{"formula": "MgF2(110)/Ca2GeO4(101) stack, fit 2", "xc": "r2SCAN+rVV10", "interface separation energy [J/m^2]": 0.941, "closest atomic contact across the interface [angstrom]": 1.94, "interfacial dipole shift [eV]": 1.54}
{"formula": "Cu(001)/LiYF4(112) (scheelite structure) interface", "xc": "r2SCAN+rVV10", "remark": "this method failed a lab check: a work of adhesion's change between two substrates", "work of interfacial separation per unit area [J/m^2]": 0.490, "effective work of adhesion min(W_sep, 2γ_metal) [J/m^2]": 0.492, "angle of contact [degrees]": 139}
{"formula": "BaSrTi2O6(110) [perovskite (100)]/Si(110) stack, fit 3", "xc": "r2SCAN+rVV10", "interface separation energy [J/m^2]": 1.34, "closest atomic contact across the interface [angstrom]": 1.65, "interfacial dipole shift [eV]": -0.984}
{"formula": "R3m RbIO3(11-20) on Fd-3m Ca2Nb2O7(110)", "xc": "r2SCAN+rVV10", "interface separation energy [J/m^2]": 0.645, "closest atomic contact across the interface [angstrom]": 2.11, "interfacial dipole shift [eV]": 0.393}